Computed values

* Ta2PdSe6 in C2/m, #12, neutral Ta on the Pd site, 45-atom cell: r²SCAN density of states within about 0.4 eV of the Fermi energy 0.230 states/eV per atom